DFT results

Ta<sub>2</sub>Nb<sub>2</sub>WB<sub>5</sub> (space group #166) by PET-OMat-S (machine-learned potential) → isotropic shear modulus μ (Hill approximation) 157.6 GPa, Hill-averaged Young's modulus 390.7 GPa, elastic stiffness c11 449.1 GPa, elastic stiffness c12 131.3 GPa, elastic stiffness c13 168.8 GPa, elastic stiffness c33 414.7 GPa